Calculations on the CHCHCH* fragmentation step giving C<sub>2</sub>H<sub>2</sub>* + CH* on an Ir(100) slab with harmonic transition-state theory on optB88-vdW//rev-vdW-DF2 (remark: the same calculation in rev-vdW-DF2 missed its lab check on barriers) yield a log10 of the forward rate constant in s⁻¹ (200 °C) of 2.8, a log10 of the forward rate constant in s⁻¹ (300 °C) of 4.6, a log10 of the forward rate constant in s⁻¹ (400 °C) of 5.9 and a log10 of the backward rate constant in s⁻¹ (300 °C, per site at unit coverages) of -0.8.
Calculations on the reaction Ni(CH3N(CH3)CH2CHN(CH3)CH3)Cl2* → NiCl2* + CH3N(CH3)CH2CHN(CH3)CH3* on Ni-terminated δ-Ni2Si(100) (axes b < a < c) with harmonic transition-state theory on RPBE//rev-vdW-DF2 yield a log10 of the forward rate constant in s⁻¹ (200 °C) of 13.0, a log10 of the forward rate constant in s⁻¹ (300 °C) of 13.1, a log10 of the forward rate constant in s⁻¹ (400 °C) of 13.1 and a log10 of the backward rate constant in s⁻¹ (300 °C, per site at unit coverages) of 7.3.